| compound | system | theory | remark | result |
|---|---|---|---|---|
| Ag monomer at a close-packed step on Cu(100) | - | DFT (PBEsol) | the same calculation in r2SCAN+rVV10 missed its lab check on barriers | hopping barrier on the upper terrace 0.455 eV; hopping barrier along the step's foot 0.264 eV; barrier for descending the step by a hop, from its upper edge 0.712 eV; Ehrlich-Schwoebel barrier by a hop (descent saddle less terrace saddle) 0.314 eV; barrier for descending the step by exchange, from its upper edge 0.771 eV; Ehrlich-Schwoebel barrier by exchange (descent saddle less terrace saddle) 0.372 eV |
| interstitial fluorine in amorphous indium gallium zinc oxide (In:Ga:Zn = 5:1:6) | fluoride site at q = -1, bond lengths F–Zn 1.99 Å and F–In 2.06 Å, EF at the CBM, referenced to ½F2 | DD-PBE0 | a learned potential made the glass; not checked against measurements; one site in one model | formation energy (charge -1) -3.23 eV |
| gas-phase dissociative ionization e⁻ + MoMeF3 → MoMeF2⁺ + F + 2 e⁻ | - | CCSD(T)//ωB97X-D3(BJ) | not checked against measurements | thermochemical threshold energy at 0 K 13.54 eV |
| gaseous GaMe3 | name: trimethylgallium (TMGa) | r2SCAN-D4//ωB97X-D3(BJ) | not checked against measurements | adiabatic ionization energy 8.35 eV |
| SiCl3* → SiCl2* + Cl* on Mo(111) | - | RPBE//rev-vdW-DF2 | further bonds break past the saddle | activation barrier from the adsorbed reactant 0.20 eV |
| Ru(0001)-p(2×2)-O (θ = 1/4, hcp sites) | Cl atom (in ClP; bonded to P) of reacted PCl3 (split into ClP (on O and Ru) and 2 × Cl (on Ru)), surface coverage 0.99 nm⁻² | r2SCAN ΔSCF on r2SCAN+rVV10 geometries | not checked against measurements; other products may be lower | core-level Cl 2p3/2 binding-energy shift (relative to Cl bonded to P in gaseous PCl3, after adding the adsorbate-free surface's work function) -2.61 eV; initial-state part of the Cl 2p3/2 shift (relative to Cl bonded to P in gaseous PCl3, after adding the adsorbate-free surface's work function) -0.18 eV; final-state (screening) part of the Cl 2p3/2 shift (relative to Cl bonded to P in gaseous PCl3, after adding the adsorbate-free surface's work function) -2.43 eV |
| the reaction NH2* + O* → NH* + OH* on Si-terminated TaSi2(10-12) | - | optB88-vdW//rev-vdW-DF2 | the same calculation in rev-vdW-DF2 missed its lab check; the surface itself rearranges; the barrier may be too low, as DFT didn't follow the whole path | activation barrier from the separately adsorbed reactants 1.17 eV |
| hydroxylated α-Al2O3(0001), with 15.3 bridging OH per nm² | Cl atom (in Cl2HSi; bonded to Si; accepting an H bond from O; one of 2 alike) of the adsorbed product of the step O-H* + SiHCl3 → O-SiHCl2* + HCl, coverage 0.73 per nm² | r2SCAN ΔSCF on r2SCAN+rVV10 geometries | its lab check passed, but had no case like this; the product may have lower forms | core-level Cl 2p3/2 binding energy (from the vacuum level of the adsorbate-free surface, calibrated to one measured line) 204.10 eV |